{"formula": "B2 on Al/Co-terminated CoAl(110)", "xc": "RPBE//rev-vdW-DF2", "remark": "the same calculation in rev-vdW-DF2 missed its lab check; the surface itself rearranges", "ΔE_form (ref. BH3(g) and H2(g)) [eV]": -0.37}
{"formula": "bare W(110)", "case": "H2O adsorbed on a full inhibitor layer of 2,2,6,6-tetramethyl-3,5-heptanedione (enol) (bound by Hthd → C11H19O2* + ½ H2; 1.3 per nm²), 1.48 nm² cell", "xc": "transition-state theory on optB88-vdW//r2SCAN+rVV10", "remark": "r2SCAN+rVV10 missed its lab check on layers' densities and losses", "Arrhenius parameter Ea of molecular desorption at 250 °C [eV]": 0.47, "150 °C rate constant for desorption as the intact molecule, as log10(k/s⁻¹)": 10.0, "250 °C rate constant for desorption as the intact molecule, as log10(k/s⁻¹)": 11.1, "350 °C rate constant for desorption as the intact molecule, as log10(k/s⁻¹)": 11.8, "450 °C rate constant for desorption as the intact molecule, as log10(k/s⁻¹)": 12.3}
{"formula": "bare non-crystalline InGaZnO4", "case": "Si atom (bonded to 3 Cl and Si) of intact adsorbed Si2Cl6, coverage 0.86 per nm²", "xc": "r2SCAN ΔSCF on r2SCAN+rVV10 geometries", "remark": "its lab check passed, but had no case like this; one small patch, and a learned potential made the glass; at best metastable, as a reacted form is lower", "BE(Si 2p3/2) relative to E_vac of the surface prior to adsorption (single-line experimental calibration) [eV]": 108.27}
{"formula": "α-cristobalite SiO2 cut along the (101) plane and hydroxylated to 4.9 Q³ Si–OH groups per nm²", "case": "etch step (*O)3Ti(OH) + HF(g) + H2O(g) → (*O)3TiF + H2O(g) + H2O(g) (HF replacing OH, with H2O as the proton's relay; Ti in place of the reacting Si atom), 1.63 nm² cell", "xc": "HSE06-D3(BJ)//r2SCAN+rVV10 with a CCSD(T) cluster correction", "remark": "not checked against measurements; a lower adsorbed state, with the proton already passed, may exist", "E(slab with both reactants co-adsorbed) − E(slab) − ΣE(isolated molecules) [eV]": -1.35}
{"formula": "amorphous In-Ga-Zn oxide (In:Ga:Zn = 2:1:1)", "case": "O atom (bonded to 2 In and 2 Zn at 2.05 to 2.23 Å), defect-free, quenched sample 1", "xc": "r2SCAN with semicore states", "remark": "such values missed their lab check; a learned potential made the glass", "C_Q (e²qQ/h) of ¹⁷O [MHz]": -2.32}
{"formula": "the second transition state in the aqueous cleavage of the Si-F bond of Si(OSiH3)3-F (a cluster model of fluorinated SiO2) by water (helped by HF)", "case": "3 further explicit waters, etchant at 1 mol/L, associative path; at this point: Si-F breaks", "xc": "ωB97M-V/SMD//B3LYP-D4", "Si-F Wiberg bond order (bond to the leaving group)": 0.26, "intrinsic atomic orbital (IAO) charge on the Si center [e]": 1.90, "partial charge on the leaving fluorine from intrinsic atomic orbital analysis [e]": -0.59}
{"formula": "excess carbon atom in a-Ta36Si14N50", "case": "mean over cells, without zero-point energy", "xc": "RPBE on rescaled r2SCAN geometries", "remark": "not checked against measurements; for H in metallic glasses such barriers are mostly above the measured ones; a learned potential made the glass", "activation energy of permeation (per atom, from diamond) [eV]": 2.82}
{"formula": "the reaction CCHC(C)CHC* → CCHCCHC* + C* on Ru(10-11)", "xc": "rev-vdW-DF2", "remark": "this method missed its lab check", "activation barrier relative to the adsorbed reactant [eV]": 1.67}
{"formula": "the reaction cyclo[CH(SiH3)CHCHCHCH]* → cyclo[CH(SiH2)CHCHCHCH]* + H* on Si-terminated CoSi2(111)", "xc": "rev-vdW-DF2", "remark": "DFT didn't follow the whole path", "Si-H bond length in the transition state (breaking bond) [Å]": 1.52, "magnitude of the TS imaginary frequency with the slab atoms held fixed [cm⁻¹]": 127, "q_Bader(ads) at the TS [e]": -0.74, "ZPE difference between transition state and initial state [eV]": -0.07}
{"formula": "Si0.5Ge0.5(100) 2×1 with a single H bonded to each dimer atom", "case": "etch step (*Si)2(*SiH)GeF + HF(g) → (*Si)(*SiH)GeF2 + *SiH (HF breaking the Ge-Si back bond), at a site where one Ge atom starts bonded to F at 1.76, Si at 2.40, Si at 2.41, Si at 2.45 Å, 1.22 nm² cell", "xc": "RPBE//r2SCAN+rVV10", "remark": "not checked against measurements; one random arrangement of the alloy", "pre-reaction adsorption energy, negative for a bound state [eV]": -0.19, "reaction energy referenced to the separated reactants [eV]": 0.29}
{"formula": "β-Si3N4", "sg": "P63/m", "case": "O on N's site next to P on Si's site, charge -1, spin 1/2, on the N site with 3 Si at a mean 1.73 Å, about C1 symmetry, nucleus: Si with 4 N at 1.73 to 1.75 Å, 2.88 Å from the atom with the most spin", "xc": "r2SCAN on HSE06 geometries", "remark": "this charge is never the stable one", "∫(ρ↑ − ρ↓) dV over the atom's Voronoi cell [electrons]": 0.017}
{"formula": "Ag", "sg": "#225", "case": "Ni on a lattice site", "xc": "RPBE + defect scattering theory", "dilute-limit defect resistivity per at.% [μΩ cm per at.%]": 0.641}
{"formula": "the reaction Mo(Cp)* → Mo(cyclo[CCHCHCHCH])* + H* on Si-terminated hexagonal MoSi2(10-11)", "xc": "r2SCAN+rVV10//rev-vdW-DF2", "remark": "this method puts whole depositions too far uphill", "energy change of the surface reaction, each species adsorbed on its own [eV]": -0.16}
{"formula": "F⁻-mediated splitting of GaF2(H2O)-OGa(OH)2(H2O) (Ga2O3 model cluster) at its Ga–O bond under aqueous conditions", "case": "3 further explicit waters, etchant at 1 mol/L, a path on which the metal first binds the new group", "xc": "LC-ωPBE-D3(BJ)/SMD//B3LYP-D4", "remark": "this method missed its lab check; includes the metal's uptake of water; the metal may hold too few waters; forms with a further bridge, which can be much lower, were left out", "free energy of the pre-reaction complex with respect to the isolated reactants at 25 °C [kJ/mol]": -3.2, "G(TS1) − G(separated reactants) for Ga–F formation at 25 °C [kJ/mol]": 19.6, "ΔG of the intermediate vs. separated reactants (bond intact, new ligand other than H2O on the metal, 25 °C) [kJ/mol]": -17.0, "ΔG_TS2 relative to the free reactants (Ga-O breaking, T = 25 °C) [kJ/mol]": 11.7, "ΔG of the product complex vs. separated reactants (25 °C) [kJ/mol]": -4.5}
{"formula": "gaseous SnCl2(NEtMe)", "case": "name: dichloro(ethylmethylamido)tin", "xc": "PBE0-D3(BJ)//ωB97X-D3(BJ)", "remark": "not checked against measurements; the ion is at best metastable", "adiabatic IE [eV]": 7.92}
{"formula": "Ga vacancy (V_Ga) near the heterojunction of pseudomorphic Al0.5Ga0.5N with GaN(0001)", "case": "6.0 Å into the Al0.5Ga0.5N from interface 2, the N face, (000-1), of GaN against Al0.5Ga0.5N, at a site bonded to 4 N", "xc": "HISS", "remark": "one site in one model; the same calculation in HSE06 missed its lab check", "0/-1 trap level above the GaN valence band edge [eV]": 1.46, "-1/-2 trap level above the GaN valence band edge [eV]": 1.99}
{"formula": "Cl-passivated Si(110)", "case": "reaction SiH4(g) + Cl* → H* + SiH3Cl(g) (exchange with a surface group; the two bonds swap partners) at a surface Si atom, 1.25 nm² cell", "xc": "ωB97M-V//r2SCAN+rVV10", "remark": "not checked against measurements; includes the strain of a crowded layer", "adsorption energy prior to reaction, negative for binding [eV]": -0.19, "E_rxn (separated products vs. separated reactants) [eV]": -0.44, "E(adsorbed products) − E(separated reactants), before desorption [eV]": -0.72, "ΔE_des of the gaseous product [eV]": 0.28}
{"formula": "dangling bond on an As atom bonded to one Al, one Ga and one In, near the interface of Al2O3 with As-terminated In0.5Ga0.5As(001)", "case": "1.0 Å into the In0.5Ga0.5As from interface 2, the lower As-terminated (001) face of In0.5Ga0.5As against Al2O3, total charge 0, reaction: As-H + HF → As-F + H2", "xc": "HISS", "remark": "one path at one site in one model; an end point may not be fully relaxed; the path dips below its start; not checked against measurements", "reaction energy ΔEr (EFS − EIS) [eV]": 0.97}
{"formula": "CH3C(CH2)NH2* dissociation to CH3C(CH)NH2* + H* at the (111) surface of rhodium", "xc": "optB88-vdW//rev-vdW-DF2", "remark": "not checked against measurements", "energy change of the surface reaction, each species adsorbed on its own [eV]": -0.11}
{"formula": "aqueous cleavage of the Ge-O bond of GeH3-OH by H2O2 (keeping its O-O bond)", "case": "3 further explicit waters, etchant at 1 mol/L, associative path", "xc": "PBE0-D3(BJ)/SMD//B3LYP-D4", "remark": "this method missed its lab check", "overall free-energy barrier ΔG‡ (25 °C, largest climb from the reactants or any earlier minimum) [kJ/mol]": 81.1, "lg(k/s⁻¹) per bond from Eyring theory at 25 °C and c(etchant) = 1 mol/L": -1.4}
{"formula": "InP", "case": "substitutional F impurity at the P site", "xc": "r2SCAN+rVV10 with HSE06 band edges", "remark": "a lower state may be missing", "maximum stable charge state [e]": 2}
{"formula": "gas-phase ion-pair formation e⁻ + CoCp(C2H4) → Co(C2H4)⁺ + Cp⁻ + e⁻", "xc": "ωB97M-V//ωB97X-D3(BJ)", "remark": "not checked against measurements", "thermodynamic threshold energy at 0 K [eV]": 8.18}
{"formula": "gaseous Ca(allyl)", "case": "name: (allyl)calcium", "xc": "binary-encounter-Bethe (BEB) theory on Hartree-Fock orbitals with an ωB97M-V threshold", "remark": "not checked against measurements", "Maxwellian electron-impact ionization rate coefficient at Te = 2 eV [m³/s]": 5.1e-15, "Maxwellian electron-impact ionization rate coefficient at Te = 3 eV [m³/s]": 1.7e-14, "Maxwellian electron-impact ionization rate coefficient at Te = 5 eV [m³/s]": 5.1e-14, "Maxwellian electron-impact ionization rate coefficient at Te = 10 eV [m³/s]": 1.5e-13}
{"formula": "3C-SiC (F-43m) containing 3.0×10²¹ cm⁻³ of substitutional In_C (6.25% of the C sublattice)", "case": "periodic array of neutral dopants, at the undoped r2SCAN lattice, no spin-orbit coupling", "xc": "LAK on r2SCAN geometries", "remark": "not checked against measurements; the valence band edge is ill-defined", "computed mean energy of the second-lowest impurity band in the gap (above the valence band edge) [eV]": 1.61, "computed bottom of the second-lowest impurity band in the gap (above the valence band edge) [eV]": 1.18, "computed top of the second-lowest impurity band in the gap (above the valence band edge) [eV]": 2.02, "filling of the second-lowest impurity band in the gap [%]": 77, "share on In of the second-lowest impurity band in the gap [%]": 32, "share on In's neighbors of the second-lowest impurity band in the gap [%]": 25}
{"formula": "TiAlN2", "sg": "I41/amd", "case": "Au migration by the vacancy mechanism, an ordered alloy, on N's site, paired with a vacancy of N", "xc": "RPBE on r2SCAN geometries", "remark": "not checked against measurements; activation energies built on it missed their lab check", "migration energy in the (001) plane [eV]": 3.33, "upper bound on the 3D migration barrier [eV]": 3.60, "highest saddle-point energy for solute jumps, relative to the most stable solute–vacancy pair [eV]": 1.87}
{"formula": "Cu substituting for Al at the coincidence interface of Al-terminated θ-CuAl2(001) with two sheets of graphene", "case": "one antisite atom per 1.08 nm², matched at 3:20 surface cells, rotated by 15°, graphene strained by 3.5% and -0.4%", "xc": "r2SCAN+rVV10", "remark": "not checked against measurements; an idealized interface, with no sites tried inside the graphene", "free-surface segregation energy of an antisite atom from a substitutional site in bulk CuAl2 to the CuAl2 fracture surface (negative if bound) [eV]": -0.16}
{"formula": "reaction MoO(acac)2* → MoO(acac)* + acac* on Mo(110)", "case": "acac: acetylacetonate", "xc": "optB88-vdW//rev-vdW-DF2", "remark": "this method puts whole depositions too far uphill", "energy change of the surface reaction, each species adsorbed on its own [eV]": -0.86}
{"formula": "reaction [Cu(H2O)6]²⁺ + C2H7NO ⇌ [Cu(C2H7NO)(H2O)4]²⁺ + 2 H2O in aqueous solution", "case": "ligand, in any protonation state: ethanolamine", "xc": "LC-ωPBE-D3(BJ)/SMD//B3LYP-D4 with no outer waters", "remark": "the same calculation in ωB97M-V/SMD missed its lab check; the method's mean absolute error on like measurements is 8.8 log units", "decadic logarithm of the complexation constant at 25 °C": 12.5}
{"formula": "alpha-Al2O3", "case": "substitutional Zr impurity at the Al site, charge +1", "xc": "hybrid DFT (HSE06)", "zirconium–oxygen distance for the 3 closest oxygen neighbors [Å]": 1.97, "Zr–O stretching force constant for the 3 nearest O neighbors [eV/Å²]": 16.2, "d(Zr–O) for the 4th–6th nearest O atoms [Å]": 2.14, "Zr–O stretching force constant for the 4th to 6th nearest O atoms [eV/Å²]": 5.2}
{"formula": "hydroxylated rutile SnO2(110), with 4.7 terminal OH and 4.7 bridging OH per nm², after adsorbing 1.6 HCl per nm²", "case": "reaction HCl(g) → HCl(surface, split or whole), 1.29 nm² cell", "xc": "rev-vdW-DF2//r2SCAN+rVV10", "remark": "not checked against measurements; sensitive to the slab's thickness", "average reaction energy from zero to this coverage [eV]": -1.07, "coverage-averaged reaction energy, 0.8 nm⁻² → this coverage [eV]": -1.19}
{"formula": "Ir_5 cluster on the clean m-HfO2(-111) surface", "case": "unreacted with the surface", "xc": "rev-vdW-DF2", "remark": "the same calculation in r2SCAN+rVV10 missed its lab check; the flat form isn't level", "energy of the heaped or upright form less the flat-lying form [eV]": -0.69}
{"formula": "amorphous ternary oxide containing indium and gallium in a mole ratio of 1 to 1", "case": "In atom (bonded to 5 O; 3.21 Å from the defect) at interstitial H (charge +1; as a hydroxyl; nearest metals Ga at 2.4 Å, In at 2.6 Å, In at 2.6 Å, In at 2.9 Å and In at 3.2 Å)", "xc": "LAK on r2SCAN geometries", "remark": "such values missed their lab check, which had only other elements; a learned potential made the glass", "¹¹⁵In C_Q [MHz]": -172}